Simulation summary

r²SCAN predicts that ZrTiWSi6 [P2] (-1.5% biaxial strain in the (001) plane) has a DOS within ~0.2 eV of EF of 0.228 states/eV per atom, an E_strained − E_unstrained of 8.977 meV per atom and a mean in-plane normal stress in the tension-positive convention of -6.764 GPa.

MACE-MPA-0 (machine-learned potential) gives Pb2ZrTiO6 [P4/mmm] a frequency of the lowest Γ-point optical mode (negative values denote imaginary frequencies) of -214.4 1/cm.

PBE gives K4OI2 [I4/mmm] (+1% biaxial strain in the (100) plane) (remark: doubtful: the differences between the cells may be largely numerical noise or rounding) an effective mass of electrons of 0.35 m₀.

PBEsol predicts that ordered GaP0.5As0.5 [P3m1] (-1.5% biaxial strain in the (0001) plane) has a lattice parameter a of 3.850 Å, a c lattice constant of 6.486 Å, a density ρ of 4.894 g/cm³, an average nearest-neighbor distance of 2.367 Å, a shortest As–neighbor distance in the first coordination shell of 2.397 Å and a longest center-to-vertex distance in the As coordination polyhedron of 2.449 Å.

vdW-DF-cx gives In2O [Pn-3m] an atomic volume of 22 Å^3/atom.

PBE predicts that ordered Sn0.5Ge0.5O2 [P-421m] has an atomic volume of 11 Å^3/atom.

PBE gives WMo [Cmmm] (+0.8% uniaxial strain along [001]) a lattice parameter a of 3.167 Å, a unit-cell edge length b of 4.476 Å, a c lattice constant of 4.518 Å, a density ρ of 14.51 g/cm³, an average nearest-neighbor distance of 2.742 Å and a shortest Mo–neighbor distance in the first coordination shell of 2.742 Å.

MACE-MPA-0 (machine-learned potential) predicts that Sb2Sr2CaCu2O8 [I4/mmm] (remark: doubtful: it includes the strain energy of another functional's geometry) has a formation energy from the elements of -1.8 eV per atom.

Experiment gives TiO2 (rutile, P42/mnm) a bulk modulus of 215.5 GPa (adiabatic, ultrasonic). MACE-MPA-0 (machine-learned potential) predicts that brookite TiO2 [Pbca] has a compression modulus of 184 GPa.

MACE-MPA-0 (machine-learned potential) predicts that a sheet of WSe2 has an average in-plane Young's modulus Y2D of 112.2 N/m.

PET-OMAD-S (machine-learned potential) predicts that a 2D sheet of WMoS3Se (-0.8% uniaxial strain in its plane, at right angles to a shortest lattice vector) has an E_strained − E_unstrained of 0.704 meV per atom and a uniaxial membrane stress (negative in compression) of -0.973 N/m.

rev-vdW-DF2 gives MgGa2H8 [P-3m1] (remark: without LO-TO splitting) a top zone-centre optical mode of 2020 1/cm.